Simulation summary

Formula & Space group & Case & Functional & Remark & Result & experiment \\
\hline
AlTaN2 & P63/mmc & - & hybrid DFT (HSE06) & - & total magnetic moment per atom 0.00 μ_B/atom & - \\
lanthanum zirconium oxide pyrochlore & - & - & DFT (r2SCAN) & - & D$_{calc}$ 6.01 g/cm3; energy relative to competing phases -57 meV atom⁻¹; cohesive energy E$_{c}$ 7.36 eV per atom & density = 5940 kg/m³, or 5.94 g/cm³ \\
tetragonal double perovskite Sr$_{2}$GaSbO$_{6}$ & - & $\mathrm{Na_{Sr}}$ center & r2SCAN, against HSE06's band edges & - & acceptor level above the VBM 0.68 eV; distance of the deepest charge transition level from the closer band edge 0.68 eV & - \\
Cu$_{4}$GeS$_{4}$ & No. 14 & - & hybrid DFT (HSE06) & - & calculated direct gap E$_{g}$^dir 1.38 eV; calculated band gap including spin-orbit coupling 1.37 eV & - \\
CsRbNaTlF6 & F-43m & - & DFT (r2SCAN) & - & average volume per atom 17.6 A^3/atom & - \\
Bi4AuMo2ReO16 & P1 & - & hybrid DFT (HSE06) & - & calculated direct gap E$_{g}$^dir 1.78 eV & - \\
MnZn$_{5}$In$_{11}$AlSn$_{6}$Sb$_{24}$ & No. 1 & - & r2SCAN+rVV10 & - & shear modulus μ 24 GPa; tensile modulus 61 GPa & - \\
TiGeAs & No. 129 & - & DFT (r2SCAN) & - & average volume per atom 16.6 A^3/atom & - \\
intermetallic Co$_{5}$Ni$_{2}$Pt$_{5}$ & No. 11 & - & DFT (r2SCAN) & - & shear modulus μ 91 GPa; tensile modulus 239 GPa & - \\
Ga$_{5}$Ti$_{6}$O$_{16}$ (gallium titanium oxide) & No. 166 & - & DFT (r2SCAN) & - & D$_{calc}$ 4.43 g/cm3; energy relative to competing phases 97 meV atom⁻¹; cohesive energy E$_{c}$ 5.89 eV per atom; N(E$_{F}$) 0.16 per eV per atom & - \\
arsenic anhydride & No. 14 & - & r2SCAN+rVV10 & - & E$_{f}$ -1.21 eV per atom & As2O5 (P212121): formation enthalpy = -924.9 kJ/mol, or -1.369 eV/atom \\
Pb$_{3}$Sc$_{4}$O$_{12}$ (lead scandium oxide) & No. 146 & $\mathrm{V_{O}}^{×}$ center, O-rich & DFT (r2SCAN) & - & formation enthalpy 1.78 eV & - \\
Ba2HfNb4O9 & P4/mmm & - & DFT (r2SCAN) & - & bulk modulus B$_{0}$ 191 GPa & - \\
Li$_{2}$Ag$_{8}$Be$_{5}$Ge$_{4}$SiS$_{20}$ & No. 5 & - & hybrid DFT (HSE06) & - & total magnetic moment per atom 0.00 μ_B/atom & - \\
Pr$_{3}$SbSe$_{3}$ & No. 161 & - & DFT (r2SCAN) & - & D$_{calc}$ 6.72 g/cm3; energy relative to competing phases 37 meV atom⁻¹ & - \\
In2AlAs3 & Cmc21 & start: r²SCAN & G₀W₀@r2SCAN & - & lowest direct r2SCAN+G0W0 bandgap 1.39 eV; offset of the smallest direct gap above the band gap in G0W0 starting from r2SCAN 0.00 eV & - \\
aluminum monophosphide & No. 185 & - & DFT (r2SCAN) & - & electronic contribution to the dielectric constant from r2SCAN 5.23 & AlP (F-43m): electronic permittivity = 7.54 \\
Ta3V14S32 & P-3m1 & - & a learned potential, on slabs that it relaxed and DFT didn't & - & weighted surface energy ⟨γ⟩ from the Wulff construction (slabs optimised with an ML potential, not with DFT) 0.54 J m-2; surface area share of the dominant form in the equilibrium morphology (slabs relaxed by ML potential, not DFT) 31 %; Wulff shape flatness (MLIP-relaxed slabs, no DFT relaxation) 1.58; elongation of the equilibrium crystal shape from slabs relaxed with a machine-learned potential rather than DFT 1; Wulff particle sphericity Ψ (surface slabs relaxed by a machine-learning force field, not DFT) 0.90 & - \\
Na$_{2}$BaO$_{2}$ (sodium barium oxide) & No. 164 & (0001) slab & r2SCAN+rVV10 & about 0.4 eV more on a face of like energy & E$_{vac}$ − E$_{VBM}$ (semilocal DFT) 2.94 eV; semi-local DFT electron affinity (EA) -0.42 eV & - \\
AuAlSi (gold aluminum silicide) & No. 216 & - & DFT (r2SCAN) & - & total magnetic moment per atom 0.00 μ_B/atom & - \\
Al3SbTe6 & P-31c & - & hybrid DFT (HSE06) & - & calculated direct gap E$_{g}$^dir 2.28 eV; calculated band gap including spin-orbit coupling 2.02 eV & - \\
Rb2BaPt2(CN)8 & P4/mmm & - & hybrid DFT (HSE06) & - & E$_{f}$ -0.23 eV per atom & - \\
Ca$_{5}$Ni$_{4}$V$_{6}$O$_{24}$ (calcium nickel vanadium oxide) & No. 98 & - & hybrid DFT (HSE06) & - & E$_{f}$ -2.56 eV per atom & - \\
actinium sesquioxide & No. 164 & - & DFT (r2SCAN) & - & shear modulus μ 40 GPa; tensile modulus 107 GPa & - \\
NaBa$_{4}$Lu$_{3}$H$_{6}$O$_{6}$ & No. 167 & - & DFT (r2SCAN) & - & E$_{f}$ -2.12 eV per atom & - \\
intermetallic Co$_{14}$Ni & No. 136 & - & DFT (r2SCAN) & - & D$_{calc}$ 9.00 g/cm3; energy relative to competing phases 61 meV atom⁻¹; cohesive energy E$_{c}$ 4.67 eV per atom; N(E$_{F}$) 1.05 per eV per atom & - \\
Y$_{3}$CuO$_{6}$ (yttrium copper oxide) & No. 2 & - & hybrid DFT (HSE06) & - & calculated energy gap 2.26 eV & - \\
RbSi$_{2}$P$_{3}$ & No. 15 & - & DFT (r2SCAN) & - & surface energy weighted by Wulff facet area fractions 0.45 J m-2; dominant facet family's share of the equilibrium crystal shape (ECS) area 48 %; flatness of the equilibrium crystal shape 1.89; elongation of the equilibrium crystal habit 1.05; sphericity of the equilibrium crystal shape 0.81; energy of formation of a 5 nm nanocrystal -0.348 eV per atom & - \\
Heusler Ru2MnSi & Fm-3m & (110) surface & DFT (r2SCAN) & on (110), nearest to Mn and Ru & CH$_{4}$ dissociated-state energy with the fragments next to each other (r2SCAN meta-GGA) -0.54 eV & - \\
intermetallic Ta$_{4}$Pd & No. 69 & - & DFT (r2SCAN) & - & shear modulus μ 54 GPa; tensile modulus 150 GPa & - \\
HgInGaSnP$_{4}$ & No. 82 & - & HSEsol & - & calculated energy gap 1.23 eV & - \\
ordered Co$_{3}$Ge$_{0.5}$Si$_{0.5}$ & No. 164 & - & DFT (r2SCAN) & - & bulk modulus B$_{0}$ 197 GPa & - \\